Calculated properties

compound	symmetry	case	theory	minimum optical phonon frequency ω_min at the Γ point (imaginary modes negative) [cm^-1]
triclinic Cd₂SnPbGe₂P₂As₂	No. 1	biaxially strained by -0.8% in the (100) plane	MACE-MPA-0 (machine-learned potential)	28.65
NaAg4Br5	I4/mmm	+0.8% biaxial strain in the (001) plane	PBEsol	18.95
tetragonal YRh₂PtB	No. 123	-	PBEsol	82.22
rhombohedral BaAu₂Ga	No. 166	-	SevenNet-l3i5 (machine-learned potential)	52.41
monoclinic VTaGe₄	No. 12	external pressure of 20 GPa	PET-MAD-S 1.6 (machine-learned potential)	156.5
orthorhombic InGaS₃	No. 36	-3% [100] uniaxial strain	LDA	40.37
Fe3PtNi2	P3m1	-	PBEsol	-49.87
cubic NiSi₂	No. 225	biaxially strained by +1.5% in the (110) plane	optPBE-vdW	264.3
trigonal WMoSi₂C₄	No. 156	-	PBEsol	73.70
monoclinic Cu₂CdSnS₂Se₂	No. 5	-	PET-OMAD-S (machine-learned potential)	51.09
LaHfIr2	P4/mmm	-	LDA	71.66
tetragonal Mg₃Pt₂Au	No. 123	biaxially strained by +0.75% in the (110) plane	HSE06	56.16